First-principles data

With DFT-PBEsol, we obtain for monoclinic rubidium sodium indium chloride Rb2NaInCl4 (No. 10) an ε(0) of 10.6.
With DFT-PBEsol, we obtain for triclinic HgGaAlS3Se (No. 1) ((010) plane strained biaxially by -3%, remaining dimensions unchanged) an ε(0) of 11.1.
Calculations on rhombohedral magnesium yttrium oxide Mg3Y2O6 (No. 160) with DFT-PBEsol yield an ε(0) of 12.6.
Calculations on tetragonal B2NP (No. 115) with DFT-PBEsol (remark: doubtful) yield an ε(0) of 10.5.